Computed values

We ran r2SCAN on RuC (ruthenium carbide) in F4̄3m and found that its dominant Raman peak position (shifts > 50 cm⁻¹) is 583 1/cm, its absolute Raman efficiency of the dominant line at wavenumbers greater than 50 cm⁻¹ is 1559.9 10⁻⁹ per cm and steradian, its total Raman dS/dΩ (non-LO modes with ω > 50 cm⁻¹) is 1559.9 10⁻⁹ per cm and steradian, its area of the most intense Raman band as a percentage of the total spectral area is 100 % and its maximum zone-center phonon frequency without the nonanalytic correction is 583 1/cm.
We ran r2SCAN on ZnZr6Cl12 in R-3 and found that its dominant Raman peak position (shifts > 50 cm⁻¹) is 257 1/cm, its absolute Raman efficiency of the dominant line at wavenumbers greater than 50 cm⁻¹ is 31954.3 10⁻⁹ per cm and steradian, its total Raman dS/dΩ (non-LO modes with ω > 50 cm⁻¹) is 177083 10⁻⁹ per cm and steradian, its area of the most intense Raman band as a percentage of the total spectral area is 18 % and its maximum zone-center phonon frequency without the nonanalytic correction is 328 1/cm.
When Ba₂La₂Nd₂Mg₃HfTa₂O₁₈ in P2₁/c is calculated with r2SCAN, the dominant Raman peak position (shifts > 50 cm⁻¹) is 779 1/cm, the absolute Raman efficiency of the dominant line at wavenumbers greater than 50 cm⁻¹ is 78.1 10⁻⁹ per cm and steradian, the total Raman dS/dΩ (non-LO modes with ω > 50 cm⁻¹) is 556.5 10⁻⁹ per cm and steradian, the area of the most intense Raman band as a percentage of the total spectral area is 14 % and the maximum zone-center phonon frequency without the nonanalytic correction is 779 1/cm.
We ran r²SCAN+rVV10 on NOF3 in Pa-3 (remark: with a line 93% as strong at 498 cm⁻¹) and found that its dominant Raman peak position (shifts > 50 cm⁻¹) is 740 1/cm.
When MnCoSi4 in Cmce is calculated with r2SCAN (remark: with a line 92% as strong at 169 cm⁻¹), the dominant Raman peak position (shifts > 50 cm⁻¹) is 350 1/cm.